At the BEEF-vdW level, Rb3La3S3Te2Se (Cm, no. 8) shows a hole effective mass (harmonic mean over directions) of 0.833 m0.

At the DFT (LDA) level, MgHgZnS3 (magnesium mercury zinc sulfide) (Imm2, no. 44) shows a hole effective mass (harmonic mean over directions) of 0.356 m0.